First-principles data

formula & case & method & remark & result \\
\hline
bare monoclinic HfO2(-111) & C atom (bonded to O, and to Hf of the surface) of intact adsorbed CO, coverage 0.76 per nm² & r2SCAN ΔSCF on r2SCAN+rVV10 geometries & not checked against measurements; less sure, as electrons probably drifted into a level that the hole pulls down & C 1s BE shift (reference: C attached to O in CO vapor) -2.24 eV; electronic relaxation part of the carbon 1s XPS shift, referenced to C attached to O in CO vapour -3.37 eV \\
clean α-Al$_{2}$O$_{3}$(0001) slab & C atom (bonded to N and 3 C) of intact adsorbed Ta(NtBu)(NEt2)3, at a coverage of 0.73/nm² & PBEsol ΔSCF on r2SCAN+rVV10 geometries & not checked against measurements; partly dissociated, with a bond stretched by over 18% & core-level C 1s binding-energy shift (relative to C bonded to N and 3 C in gaseous Ta(NtBu)(NEt2)3) 0.66 eV \\
α-cristobalite SiO$_{2}$(101) with 4.9 Q³ silanols/nm² & C atom (in C4H12NO3Si; bonded to 3 H and N; one of 2 alike) of the adsorbed product of the step O-SiMe2(NMe2)* + O3 → O-SiMe(NMe2)(OOOMe)* (earlier: SiMe2(NMe2)2 binds at O-H and loses NMe2 as HNMe2), at a coverage of 0.61/nm² & r2SCAN ΔSCF on r2SCAN+rVV10 geometries & not checked against measurements; the product may have lower forms & ΔE$_{b}$(C 1s) vs. C bound to 3 H and one N in gaseous (CH3)2Si[N(CH3)2]2 0.03 eV; initial-state C 1s CLS (ref.: C bonded to 3 H and N in gas-phase BDMADMS) 0.64 eV; screening contribution to ΔBE(C 1s) relative to C bonded to 3 H and N in gaseous (CH3)2Si[N(CH3)2]2 -0.61 eV \\